Sr2ZnPAs in P21/m by r2SCAN+rVV10 -> energy of formation -1.08 eV per atom
Ta4MoS10 in R3m, V substituting for Ta (site 4 of 4), 8.33% V by r2SCAN+D3(BJ) -> lattice constant a 3.286 Å, lattice constant c 91.35 Å, mean distance from the doped site to its 6 nearest neighbours 2.419 Å, change in volume per atom -0.387 %
francium rubidium niobium telluride Fr2RbNbTe4 in I-42m, no. 121 by HSEsol -> calculated smallest direct gap 1.886 eV
Y8GeP3Te4 in R-3m, no. 166, iodine at the tellurium position (site 1 of 2), on 1 of 8 sublattice sites by vdW-DF2 -> density of states within about 0.4 eV of the Fermi level 0.374 states/eV per atom
CoCuSnBi intermetallic in P3m1, no. 156 by SevenNet-l3i5 (machine-learned potential) -> volume 19.2 Å³ per atom
YBiNb2O8 in I-4 by PBEsol -> mean electron mass 1.64 electron masses
BaCa4TeSe4 in C2/m, no. 12 by PET-OMAD-S (machine-learned potential) -> volume 28.3 Å³ per atom
Hf2CN in P4/nmm, no. 129, (110) facet, t_film = 4.6 Å by mBEEF (remark: doubtful) -> density of states within about 0.2 eV of the Fermi level 0.336 states/eV per atom
Hf2PdH2 in I4/mmm by r2SCAN -> energy of formation -0.55 eV per atom
lanthanum tin oxide LaSnO in P4/nmm, no. 129 by TM -> volume 22.8 Å³ per atom
magnesium cadmium zinc telluride MgCd2ZnTe4 in Cm, no. 8 by r2SCAN -> mean electron mass 0.13 electron masses
Au2AsPO8 in P-4, no. 81 by r2SCAN -> energy of formation -1.09 eV per atom
zirconium niobium chromium carbide ZrNb2CrC4 in R3m, no. 160, (11-20) facet, t_film = 7.9 Å by PBEsol -> surface energy 2.89 J/m²
CaRhGa3 intermetallic in I4mm, no. 107 by PET-OMat-S (machine-learned potential) -> lowest optical phonon at the zone centre (negative if imaginary) 76.31 cm⁻¹
TeSe2, gallium at the tellurium position in a sheet, on 1 of 16 sublattice sites by PBEsol -> calculated widest gap near the Fermi level 0.530 eV, calculated gap between filled and empty levels 0.000 eV
zirconium nitride Zr4N5 in C2/m, no. 12 by r2SCAN+rVV10 -> volume 13.1 Å³ per atom
strontium nickel copper silicide Sr2NiCu3Si2 in P3m1, no. 156, neutral boron interstitial, 32-atom simulation cell by r2SCAN -> density of states within about 0.4 eV of the Fermi level 0.360 states/eV per atom
Ru4Co5Ir3 intermetallic in C2, no. 5 by PBEsol -> density of states within about 0.4 eV of the Fermi level 1.246 states/eV per atom, energy of mixing from RuCo2 and RuIr2 in the Immm structure -5.519 meV/atom
VWRh6 in P-6m2, neutral N interstitial, 24-atom cell by PBEsol -> density of states within about 0.4 eV of the Fermi level 0.743 states/eV per atom
cerium disulfide (CeS2) in P4/nmm, no. 129, (100) facet, t_film = 8.0 Å by PBEsol -> surface energy 0.46 J/m²
MgZrTiO5 in C2/m, (100) surface, 10.0 Å film by r2SCAN -> mean distance to the nearest neighbour 1.910 Å, distance between the film's outermost nuclei 9.432 Å, shortest distance between two atoms 1.706 Å
Pt5S5Se3Te2 in P3m1, no. 156, neutral platinum on the selenium site (site 2 of 3), 45-atom simulation cell by rVV10 -> density of states within about 0.4 eV of the Fermi level 0.316 states/eV per atom
WPt2Ge3 in Pmc21 by r2SCAN -> density of states within about 0.4 eV of the Fermi level 0.220 states/eV per atom
Ca2Mg6Y in P6/mmm by HSE06 (remark: doubtful) -> density of states within about 0.2 eV of the Fermi level 0.627 states/eV per atom